Q: What does PBEsol give for tetragonal Ti₄Fe (space group I4/m) (at 12 GPa)?
A: The near-Fermi-level density of states (DOS, window half-width ≈ 0.2 eV) is 1.182 states/eV per atom.

Task: estimate the HSE06 result for D022 NbAl₃ (space group I4/mmm) (-1.6% biaxial strain in the (110) plane).
Answer: near-Fermi-level density of states (DOS, window half-width ≈ 0.2 eV) 0.114 states/eV per atom, elastic strain energy 9.265 meV atom⁻¹ and average in-plane stress (tensile positive) -6.100 GPa

Q: What does r2SCAN give for FeNiO3 (space group R-3)?
A: The near-Fermi-level density of states (DOS, window half-width ≈ 0.2 eV) is 0.313 states/eV per atom, the spin polarisation in the vicinity of the Fermi level is 99.84 % and the maximum local spin moment is 3.349 Bohr magnetons.

Q: What does optB88-vdW give for hcp Hf (+1% biaxial strain in the (10-10) plane, other dimensions held)?
A: The near-Fermi-level density of states (DOS, window half-width ≈ 0.2 eV) is 0.838 states/eV per atom, the mean Fermi speed is 3.832 10⁵ m/s, the elastic strain energy is 3.618 meV atom⁻¹ and the average in-plane stress (tensile positive) is 2.626 GPa.

Q: What does PBEsol give for trigonal AgHg₂Cu₃ (space group P3̄m1)?
A: The near-Fermi-level density of states (DOS, window half-width ≈ 0.2 eV) is 0.286 states/eV per atom, the arithmetic mean of the Voigt and Reuss shear moduli is 26.95 GPa, the E_Hill is 75.51 GPa, the C11 is 189.8 GPa, the C12 is 96.91 GPa and the C13 is 90.12 GPa.

Q: What does PBEsol+SOC give for Y2ZrN3 (space group P-3m1) (at 12 GPa)?
A: The near-Fermi-level density of states (DOS, window half-width ≈ 0.2 eV) is 0.184 states/eV per atom.

Task: estimate the HSE12s result for orthorhombic V₃WSi₂ (space group Fmm2).
Answer: near-Fermi-level density of states (DOS, window half-width ≈ 0.2 eV) 0.413 states/eV per atom

Task: estimate the LDA result for rhombohedral MgLaPdAg (space group R3m).
Answer: near-Fermi-level density of states (DOS, window half-width ≈ 0.2 eV) 0.541 states/eV per atom and mean Fermi speed 5.287 10⁵ m/s